HfTe3 (P21/m)
functional: PBEsol with spin–orbit coupling
critical temperature Tc (Coulomb pseudopotential μ* = 0.10): 0.30 K
critical temperature Tc (Coulomb pseudopotential μ* = 0.16): 0.00 K